DFT results

Ge2MoCrTe6, 2D slab, uniaxial strain of +2% in the sheet plane, transverse to the shortest primitive vector by rVV10 => magnetic moment 0.60 μB/atom
Mn3NF12 (space group Im-3m, cubic) by PBE+U => magnetic moment 0.75 μB/atom
vanadyl molybdate (space group P4/n, tetragonal), shear strain of +3.6% between the [001] and [110] directions by rSCAN => magnetic moment 0.14 μB/atom
HfNbTi2O8 (hafnium niobium titanium oxide) (space group P422, tetragonal), -2.4% biaxial strain in (100), no Poisson relaxation by PBEsol => magnetic moment 0.08 μB/atom
Mn-Zn-Sn compound Mn6ZnSn6 (space group P6/mmm, hexagonal) by PBE => magnetic moment 1.14 μB/atom
magnesium chromite (space group I41/amd, tetragonal) by PBE+U => magnetic moment 0.00 μB/atom
CuInSn2O6 (copper indium tin oxide) (space group Pmm2, orthorhombic), -1.2% [001] uniaxial strain by HSE03 => magnetic moment 0.01 μB/atom
EuGaO3 (europium gallium oxide) (space group C2/m, monoclinic), +1.6% [100] uniaxial strain by HSE06 => magnetic moment 1.20 μB/atom
Mn-Zn compound MnZn3 (space group Pm-3m, cubic) by PBE (remark: not the ground state) => magnetic moment 0.60 μB/atom
TaVC2 (space group P3m1) by PBE => magnetic moment 0.06 μB/atom
Ti3Mo2CrN6 (titanium molybdenum chromium nitride) (space group P3m1, trigonal), same cell size and shape as Hf3Mo2CrN6 by PBEsol => magnetic moment 0.17 μB/atom
Mo3FeN4 (space group P2/m) by PBEsol => magnetic moment 0.33 μB/atom